Calculated properties

Calculations on dissolved Pt in tantalum carbide Ta2C (P-3m1) (element-rich limits at μ_i = μ_i(pure element) or where a vacancy formation energy reaches zero, other compounds neglected) with optB86b-vdW on r²SCAN geometries (remark: not checked against measurements; this route is in doubt) yield an activation energy for interstitial diffusion at equilibrium under Ta-rich conditions, referenced to the most stable site of 6.37 eV and an activation energy for interstitial diffusion at equilibrium under C-rich conditions, referenced to the most stable site of 7.37 eV.
Calculations on dissolved Ag in molybdenum carbide MoC (P-6m2) (element-rich limits at μ_i = μ_i(pure element) or where a vacancy formation energy reaches zero, other compounds neglected) with r²SCAN (remark: not checked against measurements) yield an activation energy for interstitial diffusion at equilibrium under Mo-rich conditions, referenced to the most stable site of 8.26 eV and an activation energy for interstitial diffusion at equilibrium under C-rich conditions, referenced to the most stable site of 8.69 eV.
With PBEsol on r²SCAN geometries, we obtain for dissolved Mg in titanium silicide TiSi2 (Cmcm) (element-rich limits at μ_i = μ_i(pure element) or where a vacancy formation energy reaches zero, other compounds neglected) (remark: not checked against measurements) an activation energy for interstitial diffusion at equilibrium under Ti-rich conditions, referenced to the most stable site of 6.29 eV and an activation energy for interstitial diffusion at equilibrium under Si-rich conditions, referenced to the most stable site of 5.28 eV.